DFT results

Calculations on the reaction Si-C + NH3 → Si-NH2 + H-C of one molecule with one Si-C bond in amorphous SiOCN (hydrogen content 11 at.%, cell composition Si$_{40}$O$_{40}$N$_{18}$C$_{10}$H$_{14}$) (at one 1.98 Å bond picked for a low transition state and for a low product, with the attacked Si bonded to 2 O, 1 N and 1 C, and the leaving C to 2 H and 2 Si at angles of 97°, 109° and 140° to the bond) with r2SCAN+rVV10 (remark: the glass is a bond-switching model; other bonds change too) yield a zero-point correction to the energy of the molecule beside the bond before it reacts (relative to the free gas and the empty glass) of 0.16 eV. Calculations on the gas-phase ion-pair formation e⁻ + NbF2Cl3 → NbF2Cl2⁺ + Cl⁻ + e⁻ with r2SCAN-D4//ωB97X-D3(BJ) (remark: not checked against measurements) yield a thermochemical threshold energy at 0 K of 7.75 eV. Calculations on gaseous RhCp(PF3) (name: (cyclopentadienyl)(trifluorophosphine)rhodium) with ωB97X-D3(BJ) (remark: a ground state's spin is unsure) yield a zero-point energy of 2.575 eV. Calculations on an O atom (neighbours Zn at 1.85 Å (which has 4 O), Ga at 2.05 Å (6 O), In at 2.07 Å (6 O), Zn at 2.10 Å (6 O); H at 2.22 Å; 2.22 Å from the defect) at interstitial H (charge -1; as H on metal; nearest metals Ga at 1.5 Å, Zn at 2.5 Å, In at 2.6 Å, Zn at 2.9 Å and In at 3.3 Å) in a-InGaZnO$_4$ model prepared by cooling at 270 K/ps with LAK ΔSCF on r2SCAN geometries (remark: not checked against measurements; a learned potential made the glass; usually not the lowest form at this charge; without the cell's charged background, about 0.2 eV higher per unit of positive charge) yield a core-level O 1s binding-energy shift (relative to its element's mean in the defect-free film) of -0.60 eV. With transition-state theory on ωB97M-V//PBE0-D3(BJ) with Lindemann falloff, we obtain for the gas-phase reaction AlH(CH3)Cl → Al(CH2)Cl + H2 (remark: this method missed its lab check on main-group rates) a log10 of the rate constant in s⁻¹ (300 °C, in 100 Pa of N2) of -16.3. Calculations on Al$_{0.75}$Sc$_{0.25}$N in the sodium chloride structure with Ca occupying 6.25% of the cation positions and 2.08% of the N positions left vacant to balance the charge (zero stress, one Al$_{33}$Sc$_{12}$Ca$_3$N$_{47}$ special quasirandom structure (SQS)) with r2SCAN+rVV10 (remark: this method missed its lab check) yield an energy relative to the wurtzite phase of 145.1 meV per formula unit. With transition-state theory on rev-vdW-DF2//r2SCAN+rVV10, we obtain for (benzene)(1,3-cyclohexadiene)ruthenium adsorbed on a full inhibitor layer of (dimethylamino)trimethylsilane (bound by SiMe3(NMe2) + H* → SiC3H9* + C2H7N; 2.8 per nm²), less one molecule per cell, on amorphous SiO2 with 4.1 OH per nm² (1.45 nm² cell) (remark: not checked against measurements; one patch of a glass that a learned potential made; the slab has a lower form; with estimated vibrations) a log10 of the rate constant of molecular desorption in s⁻¹ (150 °C) of 12.2. Calculations on a freestanding [100]-oriented nanowire, 0.55 nm in diameter, of Al (aluminum) [Fm-3m] (6 atoms per unit cell) with RPBE on rescaled r2SCAN geometries (remark: not checked against measurements; partly reconstructed from the ideal cut) yield an excess energy over the bulk crystal (0 K) of 0.745 eV/atom and an excess energy per nominal surface area (0 K) of 1.00 J/m². Calculations on the reaction Co(tmeda)* → Co(CH3N(CH3)CH2CHN(CH3)CH3)* + H* on Co(0001) (tmeda: tetramethylethylenediamine) with RPBE//rev-vdW-DF2 (remark: the barrier may be too low, as DFT didn't follow the whole path) yield an activation barrier from the adsorbed reactant of 1.58 eV. Calculations on aqueous-phase scission of the aluminum–oxygen bond in Al(OH)$_2$(H$_2$O)-OAl(OH)$_2$(H$_2$O) (a molecular model for Al$_2$O$_3$) by the Cl⁻ ion (3 extra explicit H2O, [etchant] = 1 M, incoming ligand coordinates to the metal first) with B3LYP-D4/C-PCM (remark: this method missed its lab check; the metal has fewer neighbors than in many solids, so may react far more easily than its film; the metal may hold too few waters; ωB97M-V's barriers on metals are below measured ones; forms with a further bridge, which can be much lower, were left out) yield a Gibbs energy rise at 25 °C (between the two points that set ωB97M-V's barrier) of 54.9 kJ/mol. With transition-state theory on HSE06-D3(BJ)//r2SCAN+rVV10, we obtain for the reaction C5H7O2* + H2O → Hacac + OH* at a full inhibitor layer of acetylacetone (enol) (bound by Hacac + OH* → C5H7O2* + H2O; 3.1 per nm²) on OH-terminated amorphous Ta$_2$O$_5$ (4.7 OH nm⁻²) (1.27 nm² supercell, gas pressure 10 Pa) (remark: r2SCAN+rVV10 missed its lab check on layers' densities and losses; one patch of a glass that a learned potential made; the slab has a lower form; with estimated vibrations) a Arrhenius activation energy of desorption of the gaseous product (250 °C) of 1.30 eV and a log10 of the rate constant of desorption of the gaseous product in s⁻¹ (250 °C) of 7.1. Calculations on the reaction H(surface) + HBr(g) → Br(surface) + H2(g) on Si(110), H-capped at every top Si atom, with Br in place of 4.8 H per nm² (surface area of 1.25 nm² per cell) with rev-vdW-DF2//r2SCAN+rVV10 (remark: r2SCAN+rVV10 missed its lab check on metals) yield a mean reaction energy (from zero up to this coverage) of -0.83 eV and a mean reaction energy (from 2.4 per nm² up to this coverage) of -0.78 eV.